Computed values

Calculations on AuF4 (P2_1/c, #14) with r²SCAN+rVV10 yield a ΔH_f of -0.99 eV per atom.